Ta3GaC (Cmcm); DFT (r2SCAN); 400–700 nm absorption cross section per volume of a sphere in water in the small-particle limit 13 μm²/μm³; 700–1350 nm absorption cross section per volume of a sphere in water in the small-particle limit 4.7 μm²/μm³
CMn₂PaSi₂ (No. 123); DFT (r2SCAN); 400–700 nm absorption cross section per volume of a sphere in water in the small-particle limit 14 μm²/μm³; 700–1350 nm absorption cross section per volume of a sphere in water in the small-particle limit 5.2 μm²/μm³